{"compound": "CaMn2P2", "space_group": "P-3m1", "system": "+1.5% uniaxial strain along [0001]", "method": "r²SCAN", "minimum optical phonon frequency ω_min at the Γ point (imaginary modes negative) [cm-1]": 133.4}
{"compound": "tetragonal Se2 Si1", "space_group": "I4̄2d, tetragonal", "method": "r²SCAN", "minimum optical phonon frequency ω_min at the Γ point (imaginary modes negative) [cm-1]": 71.56, "lattice thermal conductivity at 300 K, averaged over x, y and z [W/m·K]": 6.724, "phonon thermal conductivity κ_ph in the plane normal to c at 300 K [W/m·K]": 6.125, "c-axis lattice thermal conductivity at 300 K [W/m·K]": 7.923, "isotropic average of the lattice thermal conductivity tensor at 300 K in the absence of isotopic disorder [W/m·K]": 7.049}